Calculated properties

r2SCAN+D3(BJ) predicts that SnSeTe (P3̄m1) has a density of states within about 0.2 eV of the Fermi level of 0.428 states/eV per atom.